Calculated properties

Calculations on Ti_Ni substitution at the Σ3 (111)[1-10] STGB in CsCl-type NiAl (areal solute density 1.76 atoms/nm²) with r²SCAN (remark: not checked against measurements) yield a segregation energy from the same sort of site in bulk NiAl (negative if bound) (most stable site) of -0.71 eV.